Computed values

Crystal & Space group & System & Method & Electron effective mass [electron masses] \\
\hline
As3N5 & Imm2 & -2.4% biaxial strain in the (100) plane & PBEsol+D3(BJ) & 0.26 \\